Relaxed structures from a DFT study of interstitial O near the interface of HfO2/SiO2 on Si(110)

They can include metastable forms and reference structures, such as a clean host or a free molecule. Learned potentials proposed many of the starting structures, and made any amorphous part.

A periodic cell (H4Hf34O131Si122, charge -1, net moment 1 μB), relaxed in r2SCAN:
291
Lattice="10.8885 0 0 0 11.549 0 -0.6497 0.8591 35.8661" pbc="T T T"
Si 2.38 5.848 0.144
Si 8.005 6 0.247
Si 6.688 7.972 0.246
Si 2.531 9.867 0.216
Si 6.741 3.963 0.33
Si 1.164 7.911 0.294
Si 7.878 10.036 0.329
Si 2.567 2.136 0.443
Si 1.214 0.225 0.541
Si 6.473 0.379 0.511
Si 8.081 2.048 0.501
Si 1.082 3.939 0.517
Si 3.898 5.961 2.066
Si 5.279 7.907 2.17
Si 3.859 9.802 2.205
Si 5.333 4.07 2.258
Si 9.314 5.98 2.252
Si 10.706 7.915 2.264
Si 9.306 9.851 2.259
Si 5.155 0.207 2.39
Si 10.746 0.168 2.437
Si 9.414 2.097 2.404
Si 3.906 2.183 2.359
Si 10.673 4.054 2.43
Si 2.565 5.986 4.103
Si 6.611 0.187 4.235
Si 7.96 2.119 4.246
Si 6.633 4.072 4.215
Si 7.983 5.996 4.192
Si 1.161 7.892 4.197
Si 6.588 7.893 4.152
Si 2.542 9.794 4.183
Si 7.968 9.808 4.202
Si 1.218 0.186 4.299
Si 2.518 2.158 4.255
Si 1.179 4.089 4.297
Si 5.252 0.2 6.146
Si 5.258 4.063 6.125
Si 3.882 5.98 6.089
Si 9.327 5.99 6.129
Si 5.253 7.891 6.095
Si 10.71 7.895 6.139
Si 3.904 9.816 6.117
Si 9.326 9.813 6.14
Si 10.692 0.194 6.159
Si 3.901 2.138 6.152
Si 9.335 2.132 6.173
Si 10.694 4.069 6.213
Si 1.185 0.2 8.041
Si 7.96 5.983 8.039
Si 6.576 7.892 8.034
Si 6.598 0.206 8.075
Si 2.539 2.132 8.073
Si 7.97 2.131 8.105
Si 1.171 4.055 8.144
Si 6.601 4.055 8.057
Si 2.545 5.967 8.065
Si 1.193 7.909 8.055
Si 2.55 9.826 8.056
Si 7.946 9.81 8.066
Si 9.381 6.003 9.907
Si 10.667 11.727 9.895
Si 3.85 2.14 10.031
Si 9.359 2.128 10.027
Si 5.266 4.03 10
Si 3.872 5.941 10.038
Si -0.17 7.921 9.966
Si 5.212 7.889 9.962
Si 3.867 9.832 10.025
Si 9.31 9.824 9.988
Si 5.232 11.755 9.991
Si 10.697 4.067 10.088
Si 6.821 4.041 11.786
Si 8.058 6.009 11.8
Si 6.666 7.899 11.793
Si 1.056 11.738 11.808
Si 2.32 2.159 11.856
Si 1.185 7.876 11.889
Si 6.621 11.777 11.882
Si 8.075 2.055 12.002
Si 2.495 5.932 12.001
Si 2.475 9.84 11.955
Si 8.011 9.831 11.966
Si 0.974 4.07 12.164
Si 5.347 4.094 13.511
Si 5.102 0.425 13.637
Si 3.782 2.353 13.602
Si 5.362 8.008 13.707
Si 4.012 6.029 13.814
Si 9.225 5.994 13.811
Si -0.13 7.778 13.807
Si 4.011 9.922 13.755
Si -0.12 11.713 13.813
Si 9.449 9.713 13.889
Si 9.17 1.888 14.144
Si 10.387 3.982 14.202
O 1.178 0.354 14.764
H 5.757 0.761 14.905
H 8.216 6.202 14.888
O 6.296 8.348 14.995
O 3.29 2.816 15.113
O 5.625 3.994 15.16
O 0.769 7.774 15.189
O 3.49 5.481 15.292
O 8.691 9.303 15.289
O 3.73 9.585 15.324
O 8.155 1.485 15.382
O 0.154 4.281 15.672
Si 4.109 4.042 15.864
Si 7.222 9.245 15.99
O 6.797 10.811 16.074
O 0.389 10.194 16.184
Si 0.818 8.697 16.533
Si 1.138 11.699 16.489
Si 7.573 0.587 16.655
O 1.004 1.769 16.726
Si 3.339 9.884 16.866
O 2.693 11.338 16.881
O 2.294 8.684 17.201
Si -0.179 4.399 17.261
O 4.104 3.922 17.435
O 9.403 5.372 17.416
O 7.156 8.535 17.407
O 6.498 1.441 17.526
O -0.174 8.12 17.643
O 8.768 11.663 17.6
O 1.061 5.156 17.991
O 4.504 9.811 17.977
O 10.369 3.06 18.075
O 0.426 11.655 18.174
Si 0.57 1.825 18.356
Si 8.639 5.829 18.745
O 7.059 6.006 18.698
Si 6.566 1.866 19.108
O 2.008 2.316 19.08
O 9.018 7.39 19.227
Si 10.528 8.048 19.23
O 7.25 3.298 19.257
Hf 6.943 8.145 19.315
Hf 3.664 3.69 19.36
Hf 9.556 11.295 19.392
Si 4.32 9.388 19.546
Si 1.273 5.52 19.574
O 4.717 7.788 19.599
O 5.05 2.047 19.779
O 2.86 5.547 19.804
O 8.072 9.756 19.792
O 7.412 0.758 19.95
O 0.649 6.987 19.897
O -0.162 1.438 19.987
O -0.283 9.454 20.022
O 9.014 5.036 20.116
O 2.96 9.903 20.184
O 5.66 9.865 20.354
O 0.61 4.399 20.519
O 5.038 4.803 20.532
Hf 7.011 4.616 20.714
O 6.725 6.802 21.031
Hf 1.637 1.569 21.092
O 3.081 3.007 21.195
Hf 4.504 6.652 21.377
Hf 7.129 10.842 21.413
O 9.186 11.323 21.487
Hf 10.119 4.704 21.934
O 3.224 12.067 21.861
Hf 4.658 2.073 21.965
O 6.453 3.058 22.028
O 3.099 7.977 22.008
O 0.799 11.235 22.01
O 9.591 7.442 22.085
Hf 2.519 10.041 22.146
Hf 10.046 9.439 22.187
O 8.083 5.065 22.549
O 7.842 9.242 22.513
O 5.734 11.905 22.513
O 9.486 2.924 22.724
O 3.408 5.595 22.798
Hf 7.77 7.171 22.808
O 1.043 2.229 22.869
O 0.537 5.589 23.02
O 0.977 8.805 22.962
O 5.625 7.389 23.116
Hf 10.177 0.9 23.172
Hf 1.818 7.007 23.445
O 3.801 2.891 23.738
Hf 7.628 2.933 23.709
O 3.839 10.01 23.736
O 8.271 0.985 23.847
O 9.81 10.498 23.86
O 6.006 4.691 24.435
Hf 4.035 4.812 24.496
Hf 5.048 11.645 24.5
Hf 4.909 8.477 24.608
O 6.336 10.096 24.642
O 6.078 1.867 24.725
Hf 1.958 2.273 24.723
O 8.351 6.807 24.771
O 3.336 7.149 24.863
O 0.236 1.101 24.99
O 3.201 0.736 25.233
O 2.1 4.263 25.263
O 0.686 6.818 25.393
Hf 8.334 10.544 25.361
O 7.981 3.517 25.633
Hf 7.18 5.451 25.985
O 5.885 7.077 26.006
O 9.838 9.29 26.021
Hf 9.815 7.395 26.13
O 8.878 12.036 26.466
O 3.912 5.406 26.635
O 4.532 9.236 26.603
O 5.352 11.799 26.599
Hf 6.476 2.33 26.682
Hf 1.773 5.661 26.769
O 1.639 2.018 26.863
O 7.441 9.761 27.035
Hf -0.083 12.04 27.003
O 4.424 2.543 27.153
O 8.607 6.139 27.323
Hf 3.302 0.76 27.353
O 6.248 4.273 27.364
Hf 4.471 7.333 27.443
O 1.762 10.819 27.355
O 0.162 4.662 27.557
O 2.455 7.532 27.617
Hf 5.801 10.182 27.87
O -0.136 7.432 28.015
Hf 1.137 9.036 28.243
Hf 4.423 4.165 28.37
O -0.403 1.731 28.451
O 6.829 1.709 28.505
O 2.481 4.533 28.452
O -0.483 10.444 28.472
Hf 1.065 3.019 28.655
Hf 9.797 5.67 28.947
O 5.396 8.492 28.93
O 4.914 6.045 29.015
O 4.345 11.418 28.978
O 2.649 1.8 29.243
O 8.028 11.308 29.588
O 8.268 4.63 29.719
Si 9.482 10.624 29.791
Si 7.316 1.178 29.931
O 0.21 4.303 30.117
O 1.737 8.981 30.073
O 4.687 3.276 30.287
O 9.125 9.161 30.285
Hf 4.116 1.113 30.538
O 8.364 2.186 30.62
O 9.771 6.736 30.642
Hf 5.366 7.204 30.606
O 6.048 0.919 30.896
O -0.518 11.443 30.868
Si 8.18 3.74 31.051
O 7.23 7.474 31.069
Si 8.785 7.878 31.175
O 3.995 8.378 31.365
Si 2.402 8.476 31.47
O 0.42 2.281 31.654
Si 0.054 3.87 31.681
Si 5.192 4.032 31.676
O 4.822 5.578 31.694
O 6.79 3.885 31.863
O 1.793 7.027 31.882
Si -0.246 0.866 32.107
O 9.395 4.073 32.103
O 3.273 11.767 32.092
O 1.097 4.639 32.657
O 9.019 8.348 32.718
O 2.008 9.479 32.674
O 4.423 3.1 32.797
O 9.259 1.093 32.919
Si 1.285 6.181 33.144
Si 2.268 11.012 33.104
O 0.827 11.738 33.101
O -0.173 6.623 33.67
Si 9.579 7.684 34.05
Si 4.337 3.06 34.414
O 2.271 6.394 34.45
Si 8.941 1.152 34.484
O 2.743 10.953 34.678
O 8.113 2.49 34.905
O 2.793 3.068 34.906
O 5.088 4.41 34.942
O 8.409 6.897 34.852
H 5.126 8.809 34.929
O 8.165 11.33 34.901
O 5.012 1.694 34.993
O 10.235 8.839 34.987
O -0.535 1.276 35.226
H -0.526 4.616 35.257

A periodic cell (H4Hf34O131Si122), relaxed in HSE06:
291
Lattice="10.8885 0 0 0 11.549 0 -0.6497 0.8591 35.8661" pbc="T T T"
Si 2.392 5.862 0.188
Si 8.014 6.007 0.298
Si 1.168 7.917 0.333
Si 6.706 7.982 0.275
Si 2.542 9.868 0.258
Si 7.895 10.046 0.349
Si 6.759 3.969 0.366
Si 6.494 0.39 0.535
Si 2.583 2.144 0.478
Si 8.103 2.055 0.528
Si 1.231 0.231 0.571
Si 1.104 3.949 0.552
Si 3.919 5.971 2.09
Si 5.298 7.915 2.193
Si 3.882 9.808 2.232
Si 5.345 4.076 2.282
Si 9.33 5.989 2.287
Si 10.713 7.928 2.294
Si 9.32 9.864 2.278
Si 5.174 0.214 2.41
Si 9.432 2.106 2.43
Si 3.925 2.187 2.385
Si 10.762 0.178 2.462
Si 10.687 4.065 2.455
Si 2.582 5.997 4.115
Si 6.651 4.081 4.232
Si 7.997 6.006 4.216
Si 1.183 7.904 4.213
Si 6.607 7.903 4.17
Si 2.561 9.805 4.204
Si 7.983 9.818 4.217
Si 1.24 0.194 4.315
Si 6.63 0.194 4.251
Si 7.974 2.127 4.263
Si 2.532 2.167 4.271
Si 1.199 4.099 4.312
Si 5.272 4.073 6.134
Si 3.904 5.991 6.091
Si 9.355 6.003 6.137
Si 5.269 7.904 6.104
Si 3.924 9.826 6.133
Si 9.348 9.821 6.148
Si 5.268 0.21 6.157
Si 10.71 0.202 6.167
Si 3.921 2.145 6.158
Si 9.356 2.137 6.179
Si 10.708 4.076 6.217
Si 10.733 7.908 6.151
Si 1.201 0.202 8.046
Si 6.639 4.071 8.047
Si 2.556 5.969 8.049
Si 7.981 6.004 8.033
Si 6.598 7.905 8.036
Si 6.624 0.216 8.073
Si 2.558 2.138 8.073
Si 7.989 2.143 8.105
Si 1.192 4.056 8.132
Si 1.219 7.916 8.063
Si 2.57 9.839 8.069
Si 7.969 9.824 8.071
Si 9.396 6.014 9.898
Si 5.201 7.884 9.937
Si 10.677 11.747 9.896
Si 9.389 2.143 10.014
Si 3.915 2.168 9.995
Si 5.315 4.054 9.982
Si 3.889 5.93 10.004
Si -0.155 7.932 9.965
Si 3.899 9.847 10.032
Si 9.329 9.82 9.996
Si 5.273 11.77 9.995
Si -0.18 4.089 10.059
Si 1.179 11.813 11.728
Si 2.411 2.239 11.813
Si 6.84 4.025 11.795
Si 8.06 6.003 11.781
Si 6.614 7.84 11.779
Si 1.237 7.889 11.86
Si 7.942 9.752 11.915
Si 6.678 11.772 11.878
Si 8.11 2.075 11.99
Si 2.523 5.953 11.954
Si 2.499 9.878 11.959
Si 1.008 4.098 12.11
Si 5.364 4.128 13.523
Si 5.15 0.449 13.613
Si 3.845 2.363 13.594
Si 0.043 0.533 13.706
Si 5.285 8.005 13.684
Si 4.057 9.957 13.733
Si 4.019 6.002 13.778
Si 9.258 6.015 13.775
Si -0.049 7.719 13.773
Si 9.298 9.407 13.836
Si 9.225 2.049 14.121
Si 10.428 4.076 14.141
O 9.965 10.847 14.098
O 1.356 0.526 14.717
H 5.827 0.679 14.894
H 8.28 6.227 14.875
O 6.146 8.308 15.046
O 3.303 2.796 15.121
O 5.628 4.005 15.191
O 0.849 7.75 15.181
O 3.471 5.479 15.272
O 8.616 8.962 15.251
O 8.293 1.505 15.397
O 3.77 9.792 15.353
O 0.257 4.287 15.638
Si 4.103 4.056 15.835
Si 7.176 9.15 15.95
O 6.956 10.761 16.022
O 0.536 10.15 16.248
Si 1.296 11.571 16.244
Si 0.955 8.622 16.529
Si 7.674 0.564 16.593
Si 3.43 9.924 16.907
O 2.7 11.37 17.007
O 0.468 1.089 17.068
Si -0.117 4.527 17.18
O 2.437 8.661 17.181
O 4.046 3.94 17.422
O 9.412 5.4 17.351
O 7.075 8.502 17.401
O 6.573 1.37 17.503
O 8.819 11.621 17.629
O -0.055 8.108 17.657
O 10.442 3.181 18.001
O 1.071 5.277 17.984
O 4.527 9.915 18.094
Si 0.474 1.938 18.411
Si 8.656 5.771 18.707
O 7.067 5.896 18.655
O 1.936 2.317 19.006
Si 6.532 1.791 19.08
O 9.003 7.347 19.144
Hf 6.861 7.94 19.232
Si 10.497 8.034 19.211
O 7.31 3.165 19.313
Hf 3.661 3.714 19.337
Hf 9.136 11.147 19.496
Si 1.262 5.567 19.588
O -0.121 1.057 19.67
O 5.023 2.051 19.721
O 4.777 7.907 19.681
Si 4.242 9.486 19.651
O 2.846 5.577 19.831
O 7.753 9.628 19.899
O 7.284 0.618 19.961
O 0.612 7.017 19.952
O 10.395 9.458 19.97
O 9.002 4.994 20.084
O 2.757 9.807 20.14
O 0.58 4.405 20.468
O 5.026 4.773 20.499
Hf 7.004 4.544 20.708
O 5.273 10.125 20.713
O 6.697 6.709 21.026
Hf 1.624 1.459 21.07
O 3.014 2.944 21.121
Hf 4.485 6.633 21.418
O 9.046 11.292 21.54
Hf 6.935 10.768 21.605
O 3.186 12.029 21.797
Hf 10.102 4.667 21.922
Hf 4.605 2.1 21.968
O 3.095 7.964 22.032
O 0.734 11.201 21.987
O 6.405 3.055 22.051
O 9.543 7.447 22.098
Hf 2.491 9.995 22.145
Hf 9.996 9.431 22.233
O 8.081 5.025 22.514
O 7.798 9.207 22.605
O 5.666 12.005 22.625
O 9.457 2.886 22.701
O 1.023 2.16 22.817
O 3.4 5.574 22.796
Hf 7.737 7.115 22.821
O 0.95 8.78 22.944
O 0.52 5.556 22.992
O 5.61 7.393 23.106
Hf 10.145 0.881 23.233
Hf 1.787 6.978 23.457
O 3.769 2.888 23.712
Hf 7.584 2.905 23.749
O 3.788 10.016 23.762
O 8.238 0.978 23.877
O 9.804 10.495 23.893
O 5.986 4.679 24.453
Hf 4.021 4.834 24.529
Hf 4.883 8.487 24.621
O 6.283 10.123 24.631
Hf 4.969 11.676 24.573
Hf 1.917 2.296 24.731
O 6.061 1.864 24.805
O 8.341 6.701 24.756
O 3.339 7.107 24.838
O 0.205 1.155 25.005
O 3.133 0.777 25.254
O 2.099 4.274 25.265
O 0.697 6.8 25.367
Hf 8.279 10.531 25.406
O 7.953 3.513 25.651
Hf 7.151 5.437 26.02
O 5.87 7.081 26.001
O 9.678 9.184 25.986
Hf 9.803 7.314 26.122
O 8.907 12.014 26.465
O 4.506 9.223 26.593
O 5.244 11.801 26.634
Hf 6.448 2.337 26.747
O 3.904 5.406 26.654
Hf 1.765 5.672 26.803
O 1.607 2.053 26.884
Hf -0.09 12.074 27.047
O 7.362 9.866 27.082
O 4.415 2.559 27.212
O 8.587 6.127 27.333
Hf 3.252 0.801 27.41
O 6.239 4.264 27.416
O 1.738 10.834 27.374
Hf 4.46 7.334 27.459
O 0.153 4.683 27.577
O 2.446 7.537 27.61
Hf 5.71 10.207 27.913
O -0.13 7.425 27.99
Hf 1.123 9.04 28.275
Hf 4.407 4.185 28.43
O 6.839 1.603 28.509
O -0.419 1.766 28.476
O 2.467 4.554 28.474
O -0.487 10.462 28.487
Hf 1.043 3.051 28.7
O 5.337 8.505 28.936
Hf 9.774 5.678 28.988
O 4.91 6.064 29.03
O 4.286 11.435 29.014
O 2.633 1.833 29.266
O 8.259 4.626 29.736
O 8.063 11.289 29.696
Si 9.535 10.653 29.854
Si 7.319 1.149 29.97
O 0.197 4.34 30.14
O 1.752 8.962 30.078
O 4.682 3.294 30.328
O 9.268 9.186 30.374
Hf 4.104 1.138 30.589
O 8.334 2.196 30.633
Hf 5.364 7.23 30.635
O 9.729 6.746 30.653
O 6.029 0.905 30.902
O -0.446 11.505 30.876
O 7.226 7.588 31.021
Si 8.173 3.745 31.076
Si 8.789 7.915 31.216
O 3.994 8.394 31.387
Si 2.402 8.492 31.5
O 0.433 2.325 31.663
Si 0.053 3.905 31.712
Si 5.195 4.051 31.722
O 4.846 5.599 31.704
O 6.791 3.901 31.886
O 1.793 7.052 31.921
Si -0.214 0.906 32.143
O 9.39 4.085 32.113
O 3.296 11.786 32.133
O 1.099 4.673 32.669
O 2.002 9.522 32.663
O 4.428 3.123 32.832
O 8.976 8.323 32.77
O 9.288 1.111 32.943
Si 2.286 11.034 33.145
O 0.866 11.792 33.124
Si 1.285 6.207 33.188
O -0.181 6.631 33.683
Si 9.575 7.682 34.1
Si 8.961 1.156 34.515
Si 4.355 3.077 34.459
O 2.267 6.422 34.481
O 2.747 10.938 34.708
O 8.146 2.497 34.936
O 2.813 3.084 34.942
O 8.42 6.891 34.904
H 5.156 8.812 34.95
O 8.171 11.34 34.911
O 5.033 1.709 35.016
O 5.116 4.423 34.966
O 10.251 8.837 35.01
O -0.514 1.255 35.248
H -0.49 4.634 35.281

A periodic cell (H4Hf34O131Si122, charge -2), relaxed in HSE06:
291
Lattice="10.8885 0 0 0 11.549 0 -0.6497 0.8591 35.8661" pbc="T T T"
Si 2.386 5.855 0.175
Si 2.541 9.866 0.235
Si 8.012 6.004 0.293
Si 1.164 7.913 0.319
Si 6.701 7.978 0.276
Si 7.887 10.046 0.349
Si 6.754 3.967 0.368
Si 6.484 0.391 0.528
Si 2.581 2.141 0.47
Si 8.098 2.051 0.526
Si 1.097 3.942 0.548
Si 1.228 0.227 0.564
Si 3.907 5.965 2.088
Si 5.288 7.91 2.192
Si 3.87 9.803 2.22
Si 5.337 4.071 2.283
Si 9.326 5.985 2.283
Si 10.711 7.923 2.285
Si 9.314 9.859 2.276
Si 5.164 0.21 2.403
Si 9.427 2.1 2.427
Si 3.914 2.183 2.384
Si 10.759 0.173 2.457
Si 10.683 4.059 2.454
Si 2.572 5.991 4.119
Si 6.621 0.189 4.244
Si 6.642 4.075 4.232
Si 7.99 6 4.212
Si 1.17 7.897 4.212
Si 6.597 7.896 4.17
Si 2.551 9.798 4.196
Si 7.976 9.811 4.215
Si 1.228 0.188 4.318
Si 7.968 2.122 4.261
Si 2.522 2.161 4.273
Si 1.187 4.093 4.316
Si 5.259 0.203 6.147
Si 5.263 4.066 6.135
Si 3.891 5.983 6.1
Si 9.335 5.992 6.141
Si 5.26 7.895 6.106
Si 10.717 7.898 6.15
Si 3.914 9.817 6.124
Si 9.334 9.814 6.15
Si 10.698 0.196 6.173
Si 3.911 2.139 6.161
Si 9.342 2.133 6.184
Si 10.699 4.072 6.226
Si 1.198 0.197 8.047
Si 7.961 5.986 8.042
Si 6.582 7.894 8.044
Si 6.604 0.208 8.068
Si 2.546 2.133 8.077
Si 7.974 2.134 8.109
Si 1.182 4.052 8.148
Si 6.608 4.054 8.061
Si 2.552 5.967 8.071
Si 1.203 7.907 8.059
Si 2.558 9.827 8.056
Si 7.95 9.814 8.07
Si 9.392 5.998 9.895
Si 10.678 11.735 9.897
Si 3.853 2.139 10.03
Si 9.374 2.123 10.019
Si 5.271 4.029 9.998
Si 3.881 5.936 10.041
Si -0.168 7.923 9.961
Si 5.214 7.891 9.966
Si 3.872 9.83 10.022
Si 9.326 9.825 9.98
Si 5.231 11.757 9.975
Si 10.701 4.072 10.081
Si 6.835 4.021 11.772
Si 8.053 6 11.771
Si 6.678 7.885 11.787
Si 1.071 11.742 11.81
Si 6.631 11.765 11.846
Si 2.331 2.171 11.863
Si 1.196 7.868 11.874
Si 2.465 9.848 11.939
Si 8.005 9.829 11.938
Si 8.075 2.05 11.98
Si 2.503 5.942 11.994
Si 0.986 4.07 12.149
Si 5.356 4.117 13.493
Si 5.1 0.417 13.588
Si 3.829 2.354 13.585
Si 5.354 8.025 13.688
Si 4.027 9.912 13.707
Si 4.054 6.019 13.79
Si 9.228 5.987 13.777
Si -0.149 7.783 13.771
Si -0.139 11.705 13.801
Si 9.446 9.706 13.855
Si 9.179 1.88 14.121
Si 10.37 3.982 14.17
H 5.832 0.632 14.834
H 8.217 6.211 14.848
O 1.154 11.862 14.767
O 6.275 8.36 14.998
O 3.322 2.818 15.096
O 5.649 3.987 15.147
O 0.738 7.769 15.166
O 3.523 5.49 15.28
O 8.67 9.315 15.254
O 3.719 9.629 15.288
O 8.17 1.487 15.378
O 0.123 4.259 15.658
Si 4.136 4.048 15.833
Si 7.216 9.251 15.967
O 6.807 10.816 16.111
O 0.364 10.178 16.212
Si 0.812 8.678 16.506
Si 1.125 11.676 16.473
Si 7.584 0.602 16.645
O 0.996 1.743 16.719
Si 3.328 9.872 16.825
O 2.667 11.316 16.902
O 2.298 8.658 17.146
Si -0.197 4.377 17.238
O 4.112 3.927 17.413
O 9.384 5.346 17.417
O 7.165 8.536 17.391
O 6.507 1.457 17.52
O -0.151 8.092 17.641
O 8.763 11.697 17.619
O 1.033 5.138 17.983
O 4.482 9.788 17.953
O 10.366 3.043 18.064
O 0.413 11.651 18.183
Si 0.566 1.813 18.336
Si 8.635 5.82 18.74
O 7.057 6.001 18.706
Si 6.566 1.867 19.095
O 2 2.308 19.067
O 9.014 7.382 19.209
Si 10.529 8.033 19.218
O 7.252 3.293 19.268
Hf 3.655 3.685 19.319
Hf 6.941 8.143 19.282
Hf 9.561 11.295 19.382
Si 4.311 9.38 19.519
Si 1.252 5.502 19.559
O 4.708 7.782 19.59
O 5.048 2.053 19.763
O 2.839 5.529 19.78
O 8.069 9.748 19.796
O 0.633 6.967 19.899
O 7.39 0.757 19.953
O -0.165 1.436 19.986
O -0.293 9.435 20.016
O 9.002 5.039 20.118
O 2.966 9.893 20.183
O 5.657 9.857 20.317
O 0.594 4.393 20.518
O 5.023 4.803 20.52
Hf 6.996 4.621 20.704
O 6.706 6.804 21.029
Hf 1.629 1.568 21.071
O 3.077 2.995 21.168
Hf 4.496 6.651 21.36
Hf 7.119 10.83 21.387
O 9.176 11.317 21.482
Hf 4.65 2.069 21.93
Hf 10.105 4.701 21.928
O 3.212 12.065 21.853
O 6.437 3.064 22.034
O 3.098 7.977 22.015
O 0.791 11.23 21.997
O 9.575 7.447 22.097
Hf 2.508 10.039 22.133
Hf 10.031 9.438 22.178
O 8.07 5.066 22.534
O 7.832 9.244 22.52
O 5.722 11.903 22.505
O 9.475 2.929 22.739
O 3.397 5.597 22.786
Hf 7.754 7.168 22.799
O 1.032 2.216 22.856
O 0.97 8.802 22.946
O 0.523 5.593 23.009
O 5.615 7.382 23.116
Hf 10.17 0.895 23.165
Hf 1.809 7.004 23.43
O 3.793 2.889 23.722
Hf 7.614 2.919 23.707
O 3.822 10.008 23.735
O 8.265 0.982 23.841
O 9.812 10.503 23.856
O 5.989 4.685 24.448
Hf 4.021 4.811 24.478
Hf 5.025 11.645 24.484
Hf 4.89 8.473 24.597
O 6.308 10.096 24.643
O 6.075 1.851 24.74
Hf 1.949 2.275 24.702
O 8.335 6.769 24.765
O 3.325 7.13 24.858
O 0.237 1.109 24.983
O 3.184 0.747 25.226
O 2.103 4.261 25.254
Hf 8.318 10.542 25.346
O 0.684 6.806 25.388
O 7.956 3.51 25.634
Hf 7.16 5.442 25.984
O 5.875 7.078 26.005
O 9.765 9.244 25.993
Hf 9.802 7.36 26.114
O 8.903 12.018 26.445
O 3.909 5.399 26.637
O 4.505 9.219 26.587
O 5.297 11.794 26.589
Hf 6.457 2.327 26.688
Hf 1.775 5.659 26.759
O 1.635 2.026 26.859
O 7.409 9.821 27.043
Hf -0.08 12.051 26.995
O 4.424 2.538 27.188
Hf 3.284 0.768 27.347
O 8.601 6.126 27.318
O 1.749 10.814 27.349
O 6.243 4.261 27.38
Hf 4.457 7.328 27.435
O 0.161 4.678 27.563
O 2.439 7.523 27.613
Hf 5.755 10.189 27.851
O -0.154 7.442 28.006
Hf 1.127 9.032 28.249
O -0.404 1.748 28.434
Hf 4.419 4.177 28.381
O 2.476 4.534 28.447
O 6.857 1.645 28.478
O -0.474 10.454 28.485
Hf 1.059 3.029 28.652
Hf 9.789 5.679 28.949
O 5.362 8.497 28.916
O 4.909 6.055 29.013
O 4.319 11.42 28.973
O 2.636 1.806 29.248
O 8.266 4.635 29.721
O 8.066 11.302 29.652
Si 9.53 10.651 29.829
Si 7.326 1.165 29.929
O 0.205 4.311 30.119
O 1.748 8.964 30.069
O 4.677 3.284 30.307
O 9.233 9.196 30.372
Hf 4.109 1.118 30.534
O 8.347 2.196 30.617
O 9.742 6.744 30.639
Hf 5.37 7.227 30.597
O 6.04 0.917 30.868
O -0.462 11.498 30.872
O 7.229 7.561 31.024
Si 8.178 3.747 31.05
Si 8.791 7.902 31.195
O 3.995 8.379 31.371
Si 2.404 8.488 31.478
O 0.43 2.315 31.685
Si 0.053 3.895 31.688
Si 5.195 4.046 31.689
O 4.85 5.595 31.683
O 6.792 3.893 31.861
O 1.786 7.055 31.917
Si -0.222 0.896 32.134
O 9.391 4.084 32.098
O 3.293 11.788 32.107
O 1.093 4.669 32.656
O 2.017 9.514 32.655
O 4.433 3.138 32.826
O 8.984 8.31 32.755
O 9.28 1.098 32.942
Si 2.289 11.033 33.118
O 0.857 11.771 33.117
Si 1.283 6.199 33.174
O -0.178 6.621 33.694
Si 9.572 7.674 34.087
Si 4.355 3.083 34.444
Si 8.954 1.152 34.509
O 2.265 6.408 34.474
O 2.748 10.942 34.69
O 8.138 2.492 34.934
O 2.815 3.084 34.938
O 8.414 6.889 34.898
H 5.154 8.807 34.949
O 8.164 11.338 34.913
O 5.034 1.715 35.007
O 5.11 4.427 34.971
O 10.242 8.831 35.002
O -0.523 1.255 35.248
H -0.5 4.623 35.282
